Simulation summary

Compound  Space group  Case  Theory  Remark  Result
orthorhombic AgO8Ta3  Ibam  -  DFT (r2SCAN)  -  bulk modulus 219 GPa
rhombohedral Ba7Bi3NaSe3  R3  -  a learned potential, on a structure that the potential relaxed and DFT didn't  -  volume by a learned potential, on a structure that it relaxed and DFT didn't 36.99 Å³ per atom; formation energy by a learned potential, on a structure that it relaxed and DFT didn't -1.515 eV per atom; energy above rivals by a learned potential, on a structure that it relaxed and DFT didn't 104 meV per atom
rhombohedral O3SrZr  R-3  -  DFT (r2SCAN)  -  net magnetic moment 0.00 μB per atom
tetragonal Li3NbS8Zn4  P-4  -  DFT (r2SCAN)  -  density 3.20 g/cm³; energy above competing phases 60 meV/atom; cohesive energy 3.65 eV/atom
PbLaMgTaO6  R3  -  DFT (r2SCAN)  -  hole self-trapping energy 0.57 eV; depth of the self-trapped hole's level 1.51 eV
tetragonal NiOs3Rh2Ta2  P4mm  (0 0 1) surface, without spin polarization  DFT (r2SCAN)  -  surface energy 2.75 J/m²
cubic GaSe3Y4  Pm-3m  -  DFT (r2SCAN)  -  net magnetic moment 0.00 μB per atom
hexagonal Hf3N4  P63/m  (11-20) surface  DFT (r2SCAN)  may be polar  surface energy 2.21 J/m²
cubic SnSrTe2  Fd-3m  -  HSEsol  -  net magnetic moment 0.00 μB per atom
trigonal Cu2Ni3Pt13  P-31m  (0001) surface  RPBE  -  adsorption energy of O by RPBE 1.97 eV; adsorption energy of OH by RPBE 1.13 eV; adsorption energy of O less that of OH by RPBE 0.84 eV
monoclinic Ge3KP3  C2/m  -  hybrid DFT (HSE06)  -  theoretical least direct gap 1.43 eV
tetragonal As4CdIn2Sn  I-42m  -  HSE06+D3  -  theoretical least direct gap 0.51 eV; theoretical band gap with spin-orbit coupling 0.41 eV; density 5.80 g/cm³; energy above competing phases 2 meV/atom